Simulation summary

Compound, Symmetry, Method, Result
PtH2Cl6, #15, r²SCAN+rVV10, hole mass m_h at 26 degrees from [101] 8.2 m_e; hole mass m_h at 17 degrees from [10−1] 12 m_e; hole effective mass along [010] 19 m_e
Li4CoRuO6, #5, r²SCAN+U, hole effective mass along [010] 5.2 m_e; effective mass of holes at 3° to the a-axis 6.4 m_e; valence-band hole effective mass at an angle of 3° to the reciprocal axis c* 25 m_e
Rb2CdP2Se6, #14, r²SCAN+rVV10, hole effective mass along [010] 0.86 m_e; hole eff. mass (14° from bc-plane normal) 1.1 m_e; valence-band hole effective mass at an angle of 14° to c 8.8 m_e
RbGa(HPO3)2, #186, r2SCAN, in-plane (ab) hole effective mass 1.2 m_e
Ca4MnO5, #87, r²SCAN+U, in-plane (ab) hole effective mass 35 m_e
Rb3ErNb2O8, P-3m1, r2SCAN, in-plane (ab) hole effective mass 4.0 m_e; effective mass of holes in the c direction 3.8 m_e
Ag2Cu3F8, #12, r2SCAN, hole mass m_h at 19 degrees from [10−1] 1.0 m_e; hole effective mass along [010] 4.6 m_e; hole mass m_h at 14 degrees from [101] 26 m_e
KIBr6, #1, r²SCAN+rVV10, hole mass m_h at 24 degrees from [110] 1.1 m_e; hole mass m_h at 9 degrees from [1−10] 1.6 m_e; valence-band hole effective mass at an angle of 2° to the reciprocal axis c* 23 m_e
KH3PO3F, #14, r2SCAN, valence-band hole effective mass at an angle of 9° to c 14 m_e; hole effective mass along [010] 20 m_e; hole eff. mass (9° from bc-plane normal) 24 m_e
PbMn5Cl12, #12, r²SCAN+U+rVV10, hole effective mass along [010] 4.8 m_e; hole eff. mass (a direction) 4.8 m_e
praseodymium diarsenide, #14, r2SCAN, hole effective mass along [010] 0.24 m_e; hole mass m_h at 28 degrees from [101] 0.30 m_e; hole mass m_h at 20 degrees from [10−1] 2.0 m_e
BaMo2F8, #71, r²SCAN+U, effective mass of holes in the c direction 22 m_e
CaFe2Cl8, #15, r²SCAN+U+rVV10, valence-band hole effective mass at an angle of 21° to the reciprocal axis c* 4.9 m_e; hole effective mass along [010] 8.7 m_e; hole mass m_h at 2 degrees from [10−1] 23 m_e
Rb2MnHf2Se6, #12, r²SCAN+rVV10, hole effective mass along [010] 1.6 m_e; hole eff. mass (a direction) 2.1 m_e; m_h* (⊥ ab plane) 26 m_e
CsSmMgCl6, #149, r²SCAN+rVV10, in-plane (ab) hole effective mass 4.4 m_e
Ba3SrS4, #65, r²SCAN+rVV10, hole eff. mass (a direction) 0.85 m_e; effective mass of holes in the c direction 0.86 m_e; hole effective mass along [010] 0.96 m_e
K3Cd2Cl7, #139, r²SCAN+rVV10, in-plane (ab) hole effective mass 1.4 m_e; effective mass of holes in the c direction 21 m_e
TlMnAlF6, #149, r²SCAN+U, in-plane (ab) hole effective mass 12 m_e; effective mass of holes in the c direction 11 m_e
C8H12Li2N2O13, #11, r²SCAN+rVV10, hole mass m_h at 6 degrees from [101] 7.0 m_e; hole mass m_h at 22 degrees from [10−1] 20 m_e; hole effective mass along [010] 23 m_e
YInBr4, #12, r²SCAN+rVV10, valence-band hole effective mass at an angle of 2° to c 0.42 m_e; hole effective mass along [010] 2.3 m_e; hole eff. mass (2° from bc-plane normal) 26 m_e
yttrium trichloride, #163, r²SCAN+rVV10, in-plane (ab) hole effective mass 4.4 m_e; effective mass of holes in the c direction 0.91 m_e
BaH2I, #69, r²SCAN+rVV10, effective mass of holes in the c direction 0.45 m_e; hole effective mass along [010] 3.0 m_e; hole eff. mass (a direction) 3.1 m_e
Hg2CrPaO6, #148, r²SCAN+U, in-plane (ab) hole effective mass 2.8 m_e; effective mass of holes in the c direction 2.6 m_e
Y2ScN3, #71, r2SCAN, hole effective mass along [010] 0.43 m_e; hole eff. mass (a direction) 0.55 m_e; effective mass of holes in the c direction 0.58 m_e